| formula | system | method | remark | result |
|---|---|---|---|---|
| reaction AlH3(N(CH3)3)* → AlH3* + N(CH3)3* on Ru(0001) precovered with 13.8 Al per nm² | 1.02 nm² cell | harmonic transition-state theory on optB88-vdW//rev-vdW-DF2 | the same calculation in rev-vdW-DF2 missed its lab check on clean surfaces' barriers; an adsorbed state may be short-lived; the surface itself rearranges; no saddle, as the path falls straight to the products; may be too fast, as any rise to the separated fragments isn't counted | log10(kf/s⁻¹) at 200 °C 10.8; log10(kf/s⁻¹) at 300 °C 11.0; log10(kf/s⁻¹) at 400 °C 11.1 |
| CH2CHO(a) → CH2CH(a) + O(a) on the Mo(110) facet | - | harmonic transition-state theory on rev-vdW-DF2 | this method missed its lab check on barriers | log10(kf/s⁻¹) at 200 °C 7.8; log10(kf/s⁻¹) at 300 °C 8.7; log10(kf/s⁻¹) at 400 °C 9.4; base-10 logarithm of the per-site reverse rate constant in s⁻¹ at 300 °C and unit coverages -6.5 |